formula; space group; functional; result
TlFeUSe3; Cmcm; r2SCAN+rVV10; heat of formation -0.94 eV per atom
AgSbSeS; No. 123; r²SCAN; "n(Ag 4d) per atom summed over filled states 9.8; barycentre of the filled part of the Ag 4d band referenced to the Fermi energy -3.71 eV; n(Sb 5s) per atom summed over filled states 1.9; barycentre of the filled part of the Sb 5s band referenced to the Fermi energy -9.07 eV; n(Sb 5p) per atom summed over filled states 2.5; n(Se 4p) per atom summed over filled states 4.7"